| Compound | Space group | System | Theory | Remark | Result |
|---|---|---|---|---|---|
| HfO2 | Pca21 | Mg on Hf's site, charge -1, spin 1/2, about C1 symmetry, nucleus: O with 3 Hf at 2.05 to 2.14 Å, 2.83 Å from the atom with the most spin | hybrid DFT (HSE06) | this charge is never the stable one; the electron may be partly the host's own | ¹⁷O A-tensor eigenvalue of smallest magnitude -0.27 MHz; principal component of A(¹⁷O) with the second-largest magnitude -0.38 MHz; oxygen-17 hyperfine interaction tensor eigenvalue farthest from zero -9.73 MHz; core contribution to the ¹⁷O Fermi contact term 2.35 MHz |
| α-cristobalite SiO2(101) with 4.9 single silanols per nm² | - | etch step (*O)SiCl3 + HCl(g) + H2O(g) → *OH + H2O(g) + SiCl4(g) (HCl breaking the last Si-O back bond, with H2O as the proton's relay; once the site has reacted with 2 HCl), 1.63 nm² cell | RPBE//r²SCAN+rVV10 | r2SCAN+rVV10 missed its lab check on barriers; a higher saddle may lie on the way; the saddle covers only a later part of the step; the saddle covers only part of the step | ETS (relative to separated reactants) 2.05 eV; activation energy of the reverse reaction starting from the adsorbed products 2.38 eV |